{"formula": "lithium indate", "sg": "#166", "xc": "r²SCAN+rVV10", "electron effective mass [m_e]": 0.35}
{"formula": "Zr6CuIn", "sg": "#200", "xc": "r²SCAN+SOC", "density of states within about 0.2 eV of the Fermi level [states/eV per atom]": 0.875}
{"formula": "ZnZrRuRh", "sg": "F-43m", "xc": "PET-OMat-S (machine-learned potential)", "bulk modulus [GPa]": 167}
{"formula": "zinc molybdenum oxide", "sg": "#88", "observed": "ZnMoO4 (P-1): formation enthalpy -1139.7 kJ/mol, or -1.9687 eV/atom", "xc": "SCAN", "remark": "doubtful: it includes the strain energy of another functional's geometry", "formation energy [eV/atom]": -1.95}